1. GaAs, N_As-Ga_As complex, charge 0, spin 1, about Cs symmetry, nucleus: As with 4 Ga at 2.45 to 2.47 Å, 4.02 Å from the atom with the most spin, mean of 2 alike, the higher in isotropic coupling's size of 2 such: PBEsol on HSE06 geometries (remark: the ground state is unsure; the isotropic part lacks core polarization; in a test radical the isotropic part was over 25% off the all-electron value) ⁷⁵As isotropic hyperfine coupling constant a_iso 23.0 MHz, b(⁷⁵As) (anisotropic hf term, A∥ = a + 2b) 8.36 MHz